Calculated properties

Crystal  System  Theory  Theoretical lowest direct band-gap energy E_dir [eV]
Tl2O  sheet, two layers, parallel, Tl over O  PBEsol  0.864